Simulation summary

triclinic CoLi3O3 [P-1] by r²SCAN+U → EFG Vzz (Co) -6.94 ×10²¹ V/m², EFG asymmetry parameter η at the Co site 0.89, absolute value of eQV_zz/h at the cobalt nucleus 70.5 MHz, highest Co NQR frequency 13.8 MHz
Tl3HfSb3Se8 [R-3m] by r²SCAN+rVV10 → EFG Vzz (Sb) 2.68 ×10²¹ V/m², EFG asymmetry parameter η at the Sb site 0.69, absolute value of eQV_zz/h at the antimony nucleus 35.2 MHz, highest Sb NQR frequency 9.81 MHz
orthorhombic Ga4Au3Ca2 [Cmce] by r2SCAN → EFG Vzz (Ca) -1.76 ×10²¹ V/m², EFG asymmetry parameter η at the Ca site 0.62, absolute value of eQV_zz/h at the calcium nucleus 1.74 MHz, highest Ca NQR frequency 0.357 MHz
rhombohedral Zn6IrRhBa2 [R-3m] by r2SCAN → EFG Vzz (Ba) -0.84 ×10²¹ V/m², EFG asymmetry parameter η at the Ba site 0.00, absolute value of eQV_zz/h at the barium nucleus 4.79 MHz, highest Ba NQR frequency 2.40 MHz, EFG Vzz (Rh) 3.25 ×10²¹ V/m², EFG asymmetry parameter η at the Rh site 0.00
hexagonal Rh6CaSiSb3 [P-6m2] by r2SCAN → EFG Vzz (Sb) 11.9 ×10²¹ V/m², EFG asymmetry parameter η at the Sb site 0.84, absolute value of eQV_zz/h at the antimony nucleus 157 MHz, highest Sb NQR frequency 42.5 MHz
tetragonal InAu4Ag2 [I4/mmm] by r2SCAN → EFG Vzz (Ag) -1.04 ×10²¹ V/m², EFG asymmetry parameter η at the Ag site 0.00, EFG Vzz (In) 13.8 ×10²¹ V/m², EFG asymmetry parameter η at the In site 0.00, absolute value of eQV_zz/h at the indium nucleus 258 MHz, highest In NQR frequency 43.0 MHz
rhombohedral Mn4CaS8 [R-3m] by r2SCAN → EFG Vzz (Ca) -2.92 ×10²¹ V/m², EFG asymmetry parameter η at the Ca site 0.00, absolute value of eQV_zz/h at the calcium nucleus 2.88 MHz, highest Ca NQR frequency 0.617 MHz
tetragonal In8ZnMg2 [P4/mmm] by r2SCAN → EFG Vzz (Mg) 0.19 ×10²¹ V/m², EFG asymmetry parameter η at the Mg site 0.00, absolute value of eQV_zz/h at the magnesium nucleus 0.903 MHz, highest Mg NQR frequency 0.271 MHz
orthorhombic ordered CaTe0.8Se0.2 [Immm] by r²SCAN+rVV10 → EFG Vzz (Se) -2.67 ×10²¹ V/m², EFG asymmetry parameter η at the Se site 0.11
monoclinic AcCeNa2Te4 [P2/m] by r²SCAN+rVV10 → EFG Vzz (Ac) 4.52 ×10²¹ V/m², EFG asymmetry parameter η at the Ac site 0.49
Ag2PbBiF8 [P-1] by r2SCAN → EFG Vzz (Ag) -5.72 ×10²¹ V/m², EFG asymmetry parameter η at the Ag site 0.99, EFG Vzz (Pb) -7.81 ×10²¹ V/m², EFG asymmetry parameter η at the Pb site 0.36, EFG Vzz (Bi) -13.2 ×10²¹ V/m², EFG asymmetry parameter η at the Bi site 0.40
monoclinic Rb6I2BrCl3 [C2/m] by r²SCAN+rVV10 → EFG Vzz (I) 3.35 ×10²¹ V/m², EFG asymmetry parameter η at the I site 0.30, absolute value of eQV_zz/h at the iodine nucleus 55.7 MHz, highest I NQR frequency 16.4 MHz, EFG Vzz (Br) 2.18 ×10²¹ V/m², EFG asymmetry parameter η at the Br site 0.55
orthorhombic Sn2MnTi8 [Immm] by r2SCAN → EFG Vzz (Mn) 5.93 ×10²¹ V/m², EFG asymmetry parameter η at the Mn site 0.27, absolute value of eQV_zz/h at the manganese nucleus 47.3 MHz, highest Mn NQR frequency 14.0 MHz, EFG Vzz (Sn) 4.31 ×10²¹ V/m², EFG asymmetry parameter η at the Sn site 0.82
orthorhombic AgCu6Pt5 [Cmmm] by r2SCAN → EFG Vzz (Ag) 6.08 ×10²¹ V/m², EFG asymmetry parameter η at the Ag site 0.29
monoclinic InAu3Ca3 [C2/m] by r2SCAN → EFG Vzz (In) -9.10 ×10²¹ V/m², EFG asymmetry parameter η at the In site 0.97, absolute value of eQV_zz/h at the indium nucleus 170 MHz, highest In NQR frequency 26.0 MHz
Sc3InGa2 [P4/mmm] by r2SCAN → EFG Vzz (In) -12.0 ×10²¹ V/m², EFG asymmetry parameter η at the In site 0.00, absolute value of eQV_zz/h at the indium nucleus 224 MHz, highest In NQR frequency 37.3 MHz, EFG Vzz (Ga) -8.57 ×10²¹ V/m², EFG asymmetry parameter η at the Ga site 0.00